When an O atom (bonded to 1 In and 2 Ga; 2.59 Å from the defect) at interstitial H (charge -1; as H on metal; nearest metals Ga at 1.6 Å, In at 2.1 Å, Ga at 2.9 Å, Ga at 3.3 Å and Ga at 3.7 Å) in amorphous indium gallium zinc oxide with an atomic ratio of In:Ga:Zn = 2:1:1 is calculated with r²SCAN (remark: not checked against measurements; a learned potential made the glass; usually not the lowest form at this charge; includes a lasting rearrangement of the glass; without the cell's charged background, about 0.2 eV higher per unit of positive charge; with the core hole its sign may differ), the initial-state O 1s binding-energy shift (relative to its element's mean in the defect-free film) is -0.16 eV and the initial-state O 1s binding-energy shift (relative to the same atom without the defect) is -0.06 eV. We ran HSE06 on the (O_i–O_i) defect complex in Ge-I (defect charge 0, Cs point symmetry, lattice constants taken from experiment) and found that its mean distance from O to 2 Ge neighbours (for the other of the defect's two O, 64-site cell, one k-point) is 1.779 Å and its mean distance from O to 2 Ge neighbours (for one of the defect's two O, 64-site cell, one k-point) is 1.776 Å. We ran HSE06 on r2SCAN geometries on a Ga atom (bonded to 4 O at 1.80 to 1.91 Å) (the higher in coupling of 2 such) in amorphous indium gallium oxide with an atomic In:Ga ratio of 1:1 (undefected host, quenched structure no. 1) (remark: such values missed their lab check; a learned potential made the glass) and found that its quadrupole coupling C_Q of ⁷¹Ga is -17.8 MHz. When C2H5-covered Al/Ir-terminated IrAl(110) (A = 1.02 nm²) is calculated with RPBE//rev-vdW-DF2 (remark: not checked against measurements), the mean formation energy per adsorbate (1.0 per nm², against CH4(g) and H2(g)) is 1.71 eV, the mean formation energy per adsorbate (2.0 per nm², against CH4(g) and H2(g)) is 1.72 eV, the mean formation energy per adsorbate (2.9 per nm², against CH4(g) and H2(g)) is 1.72 eV, the mean formation energy per adsorbate (3.9 per nm², against CH4(g) and H2(g)) is 1.74 eV, the mean formation energy per adsorbate (4.9 per nm², against CH4(g) and H2(g)) is 1.83 eV and the mean formation energy per adsorbate (5.9 per nm², against CH4(g) and H2(g)) is 1.92 eV. We ran ωB97M-V//ωB97X-D3(BJ) on the gas-phase dissociative ionization e⁻ + RuMe4 → RuMe3⁺ + CH3 + 2 e⁻ (remark: not checked against measurements) and found that its thermochemical threshold energy at 0 K is 9.97 eV. When F on O's site in amorphous In-Ga-Zn oxide (In:Ga:Zn = 3:1:1) (at an O site originally bonded to Zn at 1.96 Å, Zn at 2.06 Å, In at 2.08 Å, Zn at 2.14 Å) is calculated with r²SCAN (remark: a learned potential made the glass; not checked against measurements; one site in one model), the reaction energy of filling the O vacancy (negative if favourable) (from ½F2, charge 0 when empty and +1 when filled, Fermi level at the conduction band minimum) is -4.71 eV and the reaction energy of filling the O vacancy (negative if favourable) (from ½F2, charge +2 when empty and +1 when filled, Fermi level at the conduction band minimum) is -4.37 eV. We ran optB88-vdW//rev-vdW-DF2 on the surface reaction CH3CNCH3(ads) → CH3NCCH2(ads) + H(ads) on ScSi(010) with mixed Sc/Si termination (c < a < b) (remark: not checked against measurements; the program warned about an electronic state) and found that its reaction energy (each species adsorbed separately) is -0.32 eV. When the reaction Mo(CO)6 → Mo(CO)5* + CO* at a full inhibitor layer of butylphosphonic acid (bound by BuPO3H2 → PC4H10O3* + ½ H2; 5.4 per nm²), less one molecule per cell, on bare tungsten(110) (supercell area of 1.48 nm²) is calculated with r2SCAN+rVV10 (remark: not checked against measurements; a higher saddle may lie on the way; from a constrained structure, not a true saddle; the inhibitors move aside, over an unknown barrier; the reference layer relaxed to a lower form), the transition-state energy (relative to the separated reactants) is 1.77 eV, the activation barrier (from the adsorbed state) is 2.31 eV and the shift of the transition-state energy by the inhibitor (inhibited less uninhibited surface, each at its best site) is 7.38 eV. When the gas-phase dissociation ZrCpBr3⁺ → ZrCpBr2 + Br⁺ is calculated with ωB97M-V//ωB97X-D3(BJ) (remark: not checked against measurements), the dissociation energy at 0 K is 6.39 eV. When the reaction Al(iPr-amd)(CH3)* → Al(iPr-amd)* + CH3* on Al/Ni-terminated NiAl(110) (iPr-amd: N,N'-diisopropylacetamidinate) is calculated with r2SCAN+rVV10//rev-vdW-DF2 (remark: the same calculation in rev-vdW-DF2 missed its lab check), the activation barrier from the adsorbed reactant is 0.62 eV. When the gas-phase dissociative electron attachment e⁻ + TiCpF → TiCp + F⁻ is calculated with CCSD(T)//ωB97X-D3(BJ) (remark: not checked against measurements; a ground state's spin is unsure), the thermochemical threshold energy at 0 K is 3.45 eV. We ran HSE06 on Te_As in zinc-blende AlAs (remark: this method missed its lab check) and found that its highest stable charge is 1 e and its lowest stable charge is 0.00 e. We ran B3LYP-D4/C-PCM on the aqueous cleavage of the Ti-N bond of Ti(OOH)(OH)2-NHTi(OH)3 (a cluster model of titanium nitride in peroxide) by HO2⁻ (keeping its O-O bond) (with 3 extra explicit water molecules and 1 M etchant, route where the new group first attaches to the metal) (remark: this method missed its lab check; the metal has fewer neighbors than in many solids, so may react far more easily than its film; the metal may hold too few waters; ωB97M-V's barriers on metals are below measured ones; forms with a further bridge, which can be much lower, were left out) and found that its Gibbs energy rise at 25 °C (between the two points that set ωB97M-V's barrier) is 35.7 kJ/mol. When CH2C(N)N on Ni/Si-terminated NiSi(111) is calculated with rev-vdW-DF2, the net Bader charge on the adsorbate is -2.71 e, the work function change on adsorption (one adsorbate per 1.16 nm²) is -0.31 eV and the highest harmonic wavenumber of the adsorbate is 3069 cm-1. When N on O's site in beta-Ga2O3 (C2/m) (charge +2, spin 1/2, on the O site with 3 Ga at a mean 1.91 Å, about C1 symmetry) is calculated with HSE06, the net spin on all the Ga atoms is 0.01 electrons, the net spin on all the N atoms is 0.69 electrons and the net spin on all the O atoms is 0.30 electrons. We ran rev-vdW-DF2 on solid Mo(C6H9)(C5H5)(CO)2 (C6H9 has SMILES C1=CCCC[CH-]1) (molecular crystal, space group P21/c, 4 formula units per primitive cell, hypothetical packing copied from the Cr analogue) and found that its mean Mo-C bond length is 2.264 Å, its shortest intermolecular C-H contact is 2.59 Å, its shortest intermolecular O-H contact is 2.41 Å, its shortest intermolecular H-H contact is 2.27 Å and its shortest intermolecular Mo-C contact is 4.31 Å. We ran PBEsol on r2SCAN geometries on interstitial Ni in a-SiN:H with 20 at.% H (lowest-energy site per supercell, averaged over supercells) (remark: not checked against measurements; the glass is a bond-switching model) and found that its transition level above valence band (+1/0) is 1.06 eV. When the polar Pca2₁ phase of ZrO2 with 6.25 cat.% Tb and compensating vacancies on 1.56% of O sites (fully relaxed (zero stress), one Zr30Tb2O63 SQS realization, single ferroelectric domain, Voigt axes 1 ∥ long lattice vector and 3 ∥ P counted from fluorite) is calculated with PBEsol (remark: not checked against measurements), the elastic constant C44 is 71 GPa, the elastic constant C55 is 73 GPa and the elastic constant C66 is 106 GPa. When the I2 stacking fault on (0001) in ZnO (P63mc) (repeated every 47 Å) is calculated with HSE06 on r2SCAN geometries, the theoretical band gap without the fault is 2.544 eV. We ran LAK on r2SCAN geometries on a Zn atom (neighbours O at 1.92, 1.96, 2.04 and 2.21 Å; nearest metal Zn at 2.87 Å; 3.07 Å from the defect) at an O vacancy (charge +2; the missing O was bonded to 2 In and 2 Zn; nearest metals Zn at 2.3 Å, Zn at 3.1 Å, In at 3.1 Å and In at 3.2 Å) in low-density amorphous structure of InGaZnO4 at 5.24 grams per cubic centimetre (remark: such values missed their lab check; a learned potential made the glass) and found that its quadrupole coupling C_Q of ⁶⁷Zn is -25.6 MHz and its field-gradient asymmetry η is 0.25. When a metal with a share of the trapped electrons at an O vacancy holding one H (charge -1; with two electrons trapped on metals) in amorphous In-Ga-Zn oxide (In:Ga:Zn = 5:1:3) is calculated with r²SCAN (remark: such values missed their lab check, which had only other elements; a learned potential made the glass; most sites may ionize in a larger cell; most sites are probably less stable than at charge +1), the size of the quadrupole coupling C_Q of ¹¹⁵In (mean over 10 sites where that is In) is 259 MHz, the size of the quadrupole coupling C_Q of ¹¹⁵In (lowest of 10 sites where that is In) is 86 MHz, the size of the quadrupole coupling C_Q of ¹¹⁵In (highest of 10 sites where that is In) is 415 MHz, the scatter (1σ) of the size of the quadrupole coupling C_Q of ¹¹⁵In (over 10 sites where that is In) is 111 MHz, the size of the quadrupole coupling C_Q of ¹¹⁵In (mean over the 3 sites where it's bonded to 4 O) is 230 MHz and the size of the quadrupole coupling C_Q of ¹¹⁵In (mean over the 4 sites where it's bonded to 5 O) is 177 MHz. We ran ωB97M-V//ωB97X-D3(BJ) on gaseous CHF2CF2CF2 (remark: not checked against measurements) and found that its adiabatic ionization energy is 8.77 eV. We ran BEEF-vdW on rescaled rev-vdW-DF2 geometries on C at a subsurface interstitial site of Ir(100) (1.7 C/nm², most stable site at depth ≤ 2.15 Å) (remark: the same calculation in rev-vdW-DF2 missed its lab check on pure metals; the real surface reconstructs, unlike this one) and found that its absorption energy (C taken from gaseous CH4 minus 2 H2, negative if exothermic) is 3.39 eV and its energy relative to C on the surface is 2.35 eV. We ran ωB97M-V/SMD//B3LYP-D4 on the second intermediate in the aqueous cleavage of the Si-O bond of Si(OSiH3)2(OH)-OH (a cluster model of SiO2) by H3PO4 (3 further explicit waters, etchant at 1 mol/L, associative path; at this point: adduct) and found that its Si-O Wiberg bond order (bond to the leaving group) is 0.38, its intrinsic atomic orbital charge on the central Si is 1.88 e and its intrinsic atomic orbital charge on the leaving O is -0.69 e.